Task: estimate the r2SCAN meta-GGA result for CsNaS (P4/nmm).
Answer: formation energy -1.29 eV/atom

Q: What does r2SCAN meta-GGA give for Sm₄Cd₃ (No. 148)?
A: The formation energy is -0.29 eV/atom.